Calculated properties

Task: estimate the r2SCAN result for AgCo7Ge8Te8 (#1).
Answer: enthalpy of formation -0.1 eV atom⁻¹

Q: What does r2SCAN give for TcIr3 (#194)?
A: The G-modulus is 177 GPa and the Young's modulus of elasticity is 459 GPa.

Task: estimate the HSE06 result for NiTeO3 (Pnma).
Answer: theoretical smallest direct gap 3.83 eV, density ρ 6.67 g/cm^3 and ΔE vs. competing phases 58 meV/atom

Task: estimate the r²SCAN+rVV10 result for the (100) surface of NaCl·2H2O (P21/c) (remark: about 0.6 eV more on a face of like energy).
Answer: E_vac − E_CBM (semilocal DFT) 1.22 eV and semilocal ionisation potential IP = E_vac − EV 6.91 eV